The band of the antisymmetric deformation of GeH3 bonded to Si (2 modes per cell) at the reacting site before the step GeH3* → GeH* + H2(g) (at two bonded surface atoms (Si-GeH3 and Si-H)) on H-terminated Si(110) (apart from the reaction site) (1.3 nm² cell) was studied in PBEsol, where its ω_harm (intensity-weighted mean) equals 837 cm^-1.
Within PBEsol, the band of the antisymmetric Si-O stretch of O bonded to two Si (mixed with the Si-O stretch of OH bonded to Si; the lower in wavenumber of 2 such; one mode per cell) at the reacting site after the step O-H* + O-SiMe2(NMe2)* → (O)2SiMe2* + HNMe2 (earlier: SiMe2(NMe2)2 binds at O-H and loses NMe2 as HNMe2) on amorphous SiO2 with 4.1 OH per nm² (1.5 nm² cell) (remark: such values missed their lab check in r2SCAN+rVV10; one small patch, and a learned potential made the glass; the product may have lower forms) is found to have a harmonic wavenumber of 918 cm^-1.